{"compound": "C diffusion along the Σ9 (114)[1-10] symmetric tilt grain boundary in bcc Mo", "method": "RPBE", "remark": "the same calculation in r2SCAN missed its lab check", "excess energy of C on a substitutional site over the most favorable C configuration there [eV]": 2.26, "energy of the C interstitial relative to the lowest-energy C configuration there [eV]": 0.00}
{"compound": "monoclinic hafnium dioxide", "system": "silicon-tungsten pair (Si_Hf–W_Hf), net spin 2 μB at charge 0 and 1 μB at charge -1, in a metastable form at charge -1", "method": "DFT (r2SCAN)", "remark": "such values missed their lab check", "lattice relaxation energy in charge state 0, starting from the relaxed structure of charge state -1 [eV]": 1.01, "S (q = 0, from the q = -1 geometry)": 39, "effective vibrational energy ħΩ of the charge 0 state along the 0/-1 configuration coordinate [meV]": 21, "effective vibrational energy ħΩ of the charge -1 state along the 0/-1 configuration coordinate [meV]": 18}
{"compound": "a bilayer of GaSe-type In2SSe (S-In-In-Se from the bottom) sliding from AbbA BaaB to AbbA CbbC stacking", "system": "sites lettered from the bottom, anions in capitals", "method": "rev-vdW-DF2", "remark": "not checked against measurements; sensitive to the choice of valence shells", "interlayer binding energy (in AbbA CbbC stacking) [meV/Å²]": 15.97, "activation energy for sliding out of the AbbA CbbC stacking [meV per unit cell]": 22.16, "sliding barrier per area (out of AbbA CbbC stacking) [meV/Å²]": 1.634, "energy barrier to sliding out of AbbA BaaB stacking [meV per unit cell]": 15.79, "peak interlayer shear stress (out of AbbA CbbC stacking) [MPa]": 363}
{"compound": "a-GaZnO (Ga:Zn = 1:1)", "system": "O atom (neighbours Ga at 1.82 Å (which has 4 O), Ga at 1.84 Å (4 O), Zn at 2.08 Å (4 O); 2.6 Å from the defect) at an O vacancy with one H 2.5 Å away (charge -1; as H on metal; the missing O was bonded to 1 Ga and 2 Zn; the metals nearest to the vacant site are Ga at 1.6 Å, Zn at 1.7 Å, Zn at 2.2 Å, Ga at 2.9 Å and Ga at 3.3 Å)", "method": "HSE06 ΔSCF on r2SCAN geometries", "remark": "not checked against measurements; a learned potential made the glass; metals trap two of the electrons; without the cell's charged background, about 0.2 eV higher per unit of positive charge", "oxygen 1s core-level binding energy minus its mean value in the film without defects [eV]": -0.20}
{"compound": "ZB gallium(III) arsenide", "system": "gold substitutional on gallium, charge +1, spin 3/2, about C3v symmetry, nucleus: As with 3 Ga at 2.45 to 2.46 Å and 1 Au at 2.52 Å, 2.52 Å from the atom with the most spin, mean of 3 alike", "method": "r2SCAN on HSE06 geometries", "remark": "the ground state is unsure; the isotropic part lacks core polarization; in a test radical the isotropic part was over 25% off the all-electron value", "isotropic part of the ⁷⁵As hyperfine interaction [MHz]": 23.2, "axial hyperfine interaction parameter b for ⁷⁵As (where A∥ = a + 2b) [MHz]": 23.3}
{"compound": "surface reaction Mo(PF3)4(ads) → Mo(PF3)3(ads) + PF3(ads) on Mo/N-terminated β-Mo2N(001)", "method": "RPBE//rev-vdW-DF2", "activation energy (Ea) relative to the adsorbed reactant state [eV]": 0.28}
{"compound": "titania", "space_group": "I41/amd, #141", "system": "anatase structure, in tension along [100], other stresses relaxed", "method": "DFT (r2SCAN)", "lateral strain normal to both the tensile axis and [010] at 1% elongation [%]": -0.6, "lateral strain normal to both the tensile axis and [010] at 2.5% elongation [%]": -1.3}
{"compound": "the gas-phase dissociative electron attachment e⁻ + Nb(SH)5 → Nb(SH)4⁻ + SH", "method": "CCSD(T)//ωB97X-D3(BJ)", "remark": "not checked against measurements; a large triples correction; a ground state's spin is unsure", "0 K thermochemical threshold energy [eV]": 0.24}
{"compound": "amorphous multicomponent oxide with In, Ga and Zn cations in a mole ratio of 1:3:2", "system": "hydroxyl's O at interstitial H (charge +1)", "method": "r2SCAN with a full core hole", "remark": "such values missed their lab check; a learned potential made the glass; some sites include a lasting rearrangement of the glass", "O K-edge NEXAFS centroid shift scatter (1σ, N = 35 sites) [eV]": 0.25, "O K-edge XAS centroid shift versus the same atom in the defect-free cell, averaged over 3 sites with 2 Ga neighbours [eV]": 0.79, "5-site average of the K-edge NEXAFS centroid shift for O bonded to 1 Ga and 1 Zn, with respect to the same atom in the defect-free cell [eV]": 0.84, "3-site average of the K-edge NEXAFS centroid shift for O bonded to 1 Ga and 2 Zn, with respect to the same atom in the defect-free cell [eV]": 1.06, "6-site average of the K-edge NEXAFS centroid shift for O bonded to 1 In and 1 Ga, with respect to the same atom in the defect-free cell [eV]": 0.97, "site-matched ΔEc of the O K edge relative to the pristine host, averaged over 4 sites bonded to 1 In, 1 Ga and 1 Zn [eV]": 0.73}
{"compound": "osmium", "space_group": "P63/mmc, #194", "system": "scandium diffusing by the vacancy mechanism, on Os's site, paired with a vacancy of Os", "method": "DFT (r2SCAN)", "Bader charge of Sc in the lowest-energy configuration [e]": 1.56, "magnetic moment of the scandium atom in the minimum-energy configuration [μB]": 0, "defect relaxation volume in the ground state [Å3]": 0.2, "shortest Sc-Os distance in the lowest-energy state [Å]": 2.67}
{"compound": "(111)-oriented polar orthorhombic ZrO2 (space group Pca2_1) between short-circuited (0001)-oriented ruthenium electrodes", "system": "6 cation planes thick, hcp Ru strained to fit the film, abrupt single-domain model, polarization counted from cubic fluorite, with 1/2 O removed and 1/2 F added for each outermost cation at its top interface, polarized toward the top interface", "method": "LDA on r2SCAN+rVV10 geometries", "remark": "not checked against measurements; includes any change in the interface's reconstruction", "energy change from the stoichiometric interface (relative to O2 and F2 at 0 K, uncorrected) [eV per O replaced]": -0.16}
{"compound": "zinc-blende GaP", "space_group": "F-43m", "system": "Au on Ga's site, charge -2", "method": "DFT (r2SCAN)", "mean Bader charge per atom for 4 P atoms lying 2.4 Å from the defect center [e]": -0.62, "mean Bader charge per atom for 12 Ga atoms lying 3.8 Å from the defect center [e]": 0.79}
{"compound": "clean Al(110) surface after addition of 8.9 Cl/nm²", "system": "recoil ejection of AlCl2 from the surface, kick along the outward normal to the group AlCl2 as a whole, which has 2 Al-Cl bonds to the surface and whose Al lies 1.66 Å below the highest atom, 0.90 nm² cell at 0 K", "method": "DFT (r2SCAN)", "remark": "this method missed its lab check on differences between elements' cohesive energies", "unrelaxed removal energy of neutral AlCl2 (all atoms fixed) [eV]": 3.80}
{"compound": "transition state of the gas-phase silylation Co(tmeda)Cl2 + SiHCl3 → Co(SiCl3)(tmeda)Cl + HCl", "system": "quartet path; tmeda: tetramethylethylenediamine", "method": "ωB97X-D3(BJ)", "d(Co–Cl) of the breaking bond [Å]": 2.71, "bond order (Mayer) of the Co–Cl bond undergoing cleavage": 0.28, "d(H–Si) of the breaking bond [Å]": 2.24, "bond order (Mayer) of the H–Si bond undergoing cleavage": 0.12, "forming Co–Si bond length [Å]": 2.50, "MBO(Co···Si) for the bond being formed": 0.74}
{"compound": "acetic acid adsorbed on graphite(0001)", "system": "coverage 0.77 per nm², intact", "method": "rev-vdW-DF2//r2SCAN+rVV10", "ΔE_ads (negative means binding) [eV]": -0.32}
{"compound": "N on Si's site with added H near the interface of pseudomorphic Si0.75Ge0.25 on Si(001)", "system": "0.3 Å into the Si0.75Ge0.25 from interface 1", "method": "hybrid DFT (HSE06)", "remark": "one site in one model; the passivant doesn't stay bonded at the defect; not checked against measurements", "energy gained by binding H, relative to interstitial H 8.3 Å into Si0.75Ge0.25, for EF at the Si0.75Ge0.25 valence-band edge [eV]": 1.40, "Eb (positive = bound) vs. H_i at 8.3 Å depth in Si0.75Ge0.25, EF = (EV + EC)/2 of Si0.75Ge0.25 [eV]": 1.89, "energy gained by moving H from an interstitial site 8.3 Å into Si0.75Ge0.25 to the bound site, EF at the conduction-band edge of Si0.75Ge0.25 [eV]": 1.11}
{"compound": "one Co atom adsorbed on Cu(100) containing 25 at.% Co in the topmost layer", "method": "DFT-PBEsol", "remark": "a lower site may have been missed; the added element's arrangement is assumed", "shortest adatom–Cu bond length at the saddle point of the hop with the lowest activation energy [Å]": 2.23, "adatom z coordinate at the saddle point of the easiest hop, with the clean surface's topmost atom at z = 0 [Å]": 1.68, "Bader charge at the saddle point of the lowest-barrier hop [e]": 0.15, "magnitude of the adatom's Hirshfeld magnetic moment (spin only) at the easiest hop's transition state [μB]": 2.08}
{"compound": "Ru(0001) slab with an ordered (2×2) overlayer of O adatoms in threefold hcp positions (¼ monolayer)", "system": "surface Ru atom (bonded to O and 9 Ru, and to N of the adsorbate; 1.0 Å below the adsorbate-free surface's top heavy atom) beside intact adsorbed SiH2(NEt2)2, coverage 0.57 per nm²", "method": "r2SCAN+rVV10", "remark": "partly dissociated, with a bond stretched by over 18%; at best metastable, as a reacted form is lower; a bond of the surface opens", "Ru–O bond length [Å]": 2.02, "minimum bond distance r_min(Ru–Ru) [Å]": 2.68, "longest Ru-Ru bond distance [Å]": 2.86, "ruthenium–nitrogen bond distance to the adsorbate [Å]": 2.42}
{"compound": "In on Al's site near the interface of amorphous Al2O3 on amorphous InGa3Zn2O8", "system": "0.0 Å into the amorphous InGa3Zn2O8 from interface 2, at a site bonded to 4 O, Fermi level at the VBM of amorphous InGa3Zn2O8, against tetragonal In and fcc Al", "method": "DFT (r2SCAN)", "remark": "one site in one model; not checked against measurements", "formation energy, charge state +1 [eV]": 3.75, "formation energy, charge state 0 [eV]": 4.07}
{"compound": "polar Pca2₁ phase of Hf0.5Zr0.5O2 with 12.5 cat.% Sc and compensating vacancies on 3.12% of O sites", "system": "(001) film at 0% biaxial strain, one quasi-random Hf14Zr14Sc4O62 cell, uniform polarization reversal through the tetragonal structure", "method": "HSE06 on r2SCAN+rVV10 geometries", "remark": "not checked against measurements", "switching barrier Eb [meV per formula unit]": 26.3}
{"compound": "free monolayer of h-BN", "system": "one impact of a neutral 25 eV Ne atom, incident along the normal, aimed at a point 0.1 Å from the highest B atom, on a line that passes 0.10 Å from B at the top and 1.38 Å from N at the top, slab at 0 K", "method": "r2SCAN molecular dynamics", "remark": "not checked against measurements; one trajectory, not a mean", "exit energy of the reflected Ne [eV]": 1.72, "percentage of initial kinetic energy retained by the reflected neon [%]": 6.9, "angle of reflection θr of Ne relative to the normal [deg]": 4, "deflection angle of the reflected Ne from its incoming direction [deg]": 176}
{"compound": "argutite (germanium oxide)", "system": "platinum substitutional on germanium, net spin 1 μB at charge +1 and 0 μB at charge 0", "method": "HISS", "remark": "such values missed their lab check", "spectral width of the emission at T = 0 K (e⁻ capture, initial q = +1) [eV]": 0.61}
{"compound": "bare Pd(111)", "system": "surface Pd atom (bonded to 9 Pd, and to Cl of the adsorbate; level with the adsorbate-free surface's top heavy atom; one of 6 alike) beside reacted Cl2 (split into 2 × Cl (on Pd)), coverage 0.95 per nm²", "method": "r2SCAN on r2SCAN+rVV10 geometries", "remark": "other products may be lower", "net Bader charge of the palladium atom in the ground state [e]": 0.09, "Pd Bader charge (core-hole state, incl. hole charge) [e]": 0.25, "highest minus lowest initial-state Pd 3d5/2 core-level shift (CLS) among like atoms [eV]": 0.11}
{"compound": "freestanding (110)-oriented rutile TiO2 (P42/mnm) film 6 cation layers thick", "system": "2×1 cell, bare, doped with 2 Al for Ti and 1 O vacancy per 38 Å² cell, dopants in the second cation layer", "method": "r2SCAN+rVV10", "remark": "not checked against measurements; the k-mesh can miss a band edge", "ionization energy (IE) on the side nearer the dopant atoms [eV]": 8.03, "E_vac − E_VBM at the far surface [eV]": 7.52, "χ (dopant-side surface) [eV]": 5.83, "electron affinity of the far surface [eV]": 5.31, "calculated VBM–CBM gap (counting any surface states) [eV]": 2.20}
{"compound": "amorphous multicomponent oxide with In, Ga and Zn cations in a mole ratio of 2:3:1", "system": "Ga atom (bonded to 4 O; 3.17 Å from the defect) at interstitial H (charge -1; as a hydroxyl; nearest metals Ga at 2.3 Å, In at 2.7 Å, In at 2.8 Å, In at 3.1 Å and Ga at 3.2 Å)", "method": "HSE06 on r2SCAN geometries", "remark": "such values missed their lab check; a learned potential made the glass; it may ionize in a larger cell; metals trap two of the electrons, and in HSE06 such forms are almost never as stable as charge +1", "⁷¹Ga quadrupole coupling C_Q (eQV_zz/h) [MHz]": -24.9}
{"compound": "a free-standing (001) film of 8 cation layers cut from polar orthorhombic (Pca21) ZrO2", "system": "polar axis c, with 2 H2O taken up on each face per 27 Å² cell, faces named by its polarization as cut", "method": "HSE06 on r2SCAN+rVV10 geometries", "remark": "not checked against measurements; the film left that phase as it relaxed, and what it became depends on the search; sensitive to the arrangement of H; the k-mesh can miss a band edge", "ionization potential (IP) of the negative polar face [eV]": 5.93, "Eea (negatively polarised face) [eV]": 0.68}
{"compound": "amorphous multicomponent oxide with In, Ga and Zn cations in a mole ratio of 3:1:1", "system": "Ga atom (bonded to 4 O; 3.42 Å from the defect) at an O vacancy (charge +2; the missing O was bonded to 3 In; nearest metals In at 2.4 Å, In at 2.5 Å, In at 3.0 Å, Zn at 3.1 Å and In at 3.2 Å)", "method": "HSE06 on r2SCAN geometries", "remark": "such values missed their lab check; a learned potential made the glass", "⁷¹Ga quadrupole coupling C_Q (eQV_zz/h) [MHz]": 19.8}
{"compound": "a-InZnO (In:Zn = 5:1)", "system": "In atom (bonded to 5 O; 3.68 Å from the defect) at interstitial H (charge +1; as a hydroxyl; nearest metals Zn at 2.4 Å, In at 2.6 Å, In at 2.7 Å, In at 2.8 Å and Zn at 2.8 Å)", "method": "DFT (r2SCAN)", "remark": "not checked against measurements; a learned potential made the glass; without the cell's charged background, about 0.2 eV higher per unit of positive charge; with the core hole its sign may differ", "initial-state In 1s binding energy relative to the average for indium in the defect-free film [eV]": -0.09, "initial-state ΔBE(In 1s) vs. the same atom without the defect [eV]": 0.04}
{"compound": "acetylacetone (enol) adsorbed on fluorinated bixbyite In2O3(111), with 10.1 F per nm²", "system": "coverage 0.56 per nm², intact", "method": "rev-vdW-DF2//r2SCAN+rVV10", "remark": "not checked against measurements; one of several forms of this termination", "ΔE_ads (negative means binding) [eV]": -1.18}
{"compound": "interstitial Cl in a stack of amorphous HfO2 between TiN(001) electrodes", "system": "2.3 Å from the electrode's outer plane at interface 1, 8.6×10¹³ per cm²", "method": "hybrid DFT (HSE06)", "remark": "one site in one model; the defect moves or rebonds away from this site; includes a wider rearrangement of the stack; only its sign was checked against measurements", "electron barrier shift (positive for an increase in effective work function) [eV]": 0.07}
{"compound": "4H-carborundum", "system": "fluorine-vacancy pair (F_C–V_C), on the hexagonal site of C and the quasi-cubic site of C, net spin 1 μB at charge +2 and 0 μB at charge +1, in a metastable form at charge +2", "method": "hybrid DFT (HSE06)", "remark": "it has rearranged away from the named sites; such values missed their lab check", "spectral width of the emission at T = 0 K (e⁻ capture, initial q = +2) [eV]": 0.36}
{"compound": "Sn adatom on Pt(100)", "method": "transition-state theory on r2SCAN+rVV10", "remark": "this method missed its lab check on barriers", "hopping rate per path in the easiest direction at 25 °C [s⁻¹]": 0.0087, "hopping rate per path in the easiest direction at 100 °C [s⁻¹]": 7.1, "hopping rate per path in the easiest direction at 250 °C [s⁻¹]": 15000, "hopping rate per path in the easiest direction at 400 °C [s⁻¹]": 1e+06}